First-principles data

Crystal & Case & Functional & Remark & ΔE‡ (from the adsorbed state) [eV] \\
\hline
amorphous Al$_2$O$_3$ surface bearing 7.2 OH groups per nm² & reaction HBpin → B(pin)* + H* (HBpin = pinacolborane), 1.11 nm² supercell & r2SCAN+rVV10 & this method missed its lab check on barriers; includes a surface proton's move; one patch of a glass that a learned potential made; the slab has a lower form & 0.89 \\